## sinoite (disilicon dinitride oxide), Ti_i migration, path: the lowest for long-range travel along one line, charge +2
r2SCAN meta-GGA results
remark: a rival form or path lies close; the supercell may bias an open shell's anisotropy; not checked against measurements
migration energy Em at ΔV/V0 = -1.5% (hydrostatic): 0.991 eV
migration energy Em at ΔV/V0 = +1.5% (hydrostatic): 0.812 eV
Em at -2% biaxial (001) in-plane strain: 1.134 eV
Em at +2% biaxial (001) in-plane strain: 0.689 eV
activation energy for migration with uniaxial stress along [100] giving -1% strain: 0.898 eV
activation energy for migration with uniaxial stress along [100] giving +1% strain: 0.906 eV

## body-centered cubic tantalum, molybdenum–vacancy pair moving on the tantalum sublattice, path: the lowest for long-range travel
DFT (PBEsol) results
remark: this method missed its lab check
migration energy Em at ΔV/V0 = -1.5% (hydrostatic): 1.310 eV
migration energy Em at ΔV/V0 = +1.5% (hydrostatic): 1.275 eV
Em at -2% biaxial (110) in-plane strain, most favourable orientation: 1.272 eV
Em at +2% biaxial (110) in-plane strain, most favourable orientation: 1.199 eV
lowest migration barrier over all orientations with uniaxial stress along [100] giving -1% strain: 1.300 eV
lowest migration barrier over all orientations with uniaxial stress along [100] giving +1% strain: 1.289 eV

## B31 nickel monosilicide, gold–vacancy pair moving on the nickel sublattice, path: the lowest for long-range travel along one line
DFT (PBEsol) results
remark: a rival form or path lies close; not checked against measurements
migration energy Em at ΔV/V0 = -1.5% (hydrostatic): 2.572 eV
migration energy Em at ΔV/V0 = +1.5% (hydrostatic): 2.465 eV
Em at +2% biaxial (001) in-plane strain: 2.412 eV
activation energy for migration with uniaxial stress along [100] giving -1% strain: 2.505 eV
activation energy for migration with uniaxial stress along [100] giving +1% strain: 2.524 eV

## 3C-silicon carbide, Pt_i migration, path: the lowest for long-range travel, charge 0
r2SCAN meta-GGA results
remark: not checked against measurements
migration energy Em at ΔV/V0 = -1.5% (hydrostatic): 2.212 eV
migration energy Em at ΔV/V0 = +1.5% (hydrostatic): 2.180 eV
Em at -2% biaxial (001) in-plane strain, most favourable orientation: 2.184 eV
Em at +2% biaxial (001) in-plane strain, most favourable orientation: 2.107 eV
lowest migration barrier over all orientations with uniaxial stress along [110] giving -1% strain: 2.204 eV
lowest migration barrier over all orientations with uniaxial stress along [110] giving +1% strain: 2.094 eV

## hcp ruthenium [#194], silicon–vacancy pair moving on the ruthenium sublattice, path: the lowest for long-range travel
DFT (PBEsol) results
remark: a rival form or path lies close; this method missed its lab check
migration energy Em at ΔV/V0 = -1.5% (hydrostatic): 1.922 eV
migration energy Em at ΔV/V0 = +1.5% (hydrostatic): 1.800 eV
Em at -2% biaxial (001) in-plane strain: 2.007 eV
Em at +2% biaxial (001) in-plane strain: 1.671 eV
lowest migration barrier over all orientations with uniaxial stress along [100] giving -1% strain: 1.807 eV
lowest migration barrier over all orientations with uniaxial stress along [100] giving +1% strain: 1.796 eV

## α-gallium nitride, Ti_i migration, path: the lowest for long-range travel within one plane, charge +3
r2SCAN meta-GGA results
remark: the supercell may bias an open shell's anisotropy; not checked against measurements
migration energy Em at ΔV/V0 = -1.5% (hydrostatic): 1.977 eV
migration energy Em at ΔV/V0 = +1.5% (hydrostatic): 1.827 eV
Em at -2% biaxial (001) in-plane strain: 1.975 eV
Em at +2% biaxial (001) in-plane strain: 1.796 eV
lowest migration barrier over all orientations with uniaxial stress along [100] giving -1% strain: 1.843 eV
lowest migration barrier over all orientations with uniaxial stress along [100] giving +1% strain: 1.801 eV

## α-quartz SiO2 [P3221], Cr migration by the interstitial mechanism, path: the lowest for long-range travel along one line, charge +2
r2SCAN meta-GGA results
remark: the supercell may bias an open shell's anisotropy; not checked against measurements
migration energy Em at ΔV/V0 = -1.5% (hydrostatic): 0.429 eV
migration energy Em at ΔV/V0 = +1.5% (hydrostatic): 0.401 eV
Em at -2% biaxial (001) in-plane strain: 0.456 eV
Em at +2% biaxial (001) in-plane strain: 0.368 eV
lowest migration barrier over all orientations with uniaxial stress along [100] giving -1% strain: 0.455 eV
lowest migration barrier over all orientations with uniaxial stress along [100] giving +1% strain: 0.415 eV

## body-centered cubic molybdenum, magnesium–vacancy pair moving on the molybdenum sublattice, path: the lowest for long-range travel
DFT (PBEsol) results
remark: a rival form or path lies close; this method missed its lab check
migration energy Em at ΔV/V0 = -1.5% (hydrostatic): 1.343 eV
migration energy Em at ΔV/V0 = +1.5% (hydrostatic): 1.348 eV
Em at -2% biaxial (110) in-plane strain, most favourable orientation: 1.243 eV
Em at +2% biaxial (110) in-plane strain, most favourable orientation: 1.286 eV
lowest migration barrier over all orientations with uniaxial stress along [100] giving -1% strain: 1.330 eV
lowest migration barrier over all orientations with uniaxial stress along [100] giving +1% strain: 1.336 eV